{"formula": "TiSi2", "sg": "Cmcm", "case": "randomly placed Si atoms on Ti sites, 6.1 per 100 lattice sites, or 18% of the Ti sites", "xc": "DFT (PBEsol)", "remark": "many defects may have changed form on relaxing", "typical spacing from one titanium atom to the closest other titanium atom [Å]": 3.29, "typical separation of Ti from its nearest Si neighbour [Å]": 2.56, "typical spacing from one silicon atom to the closest other silicon atom [Å]": 2.42}